Simulation summary

- V₅RuGe₂ (#115): PBEsol formation enthalpy -0.48 eV per atom
- TaNbCo₄Al₆ (#139): MACE-MPA-0 (machine-learned potential) formation enthalpy -0.50 eV per atom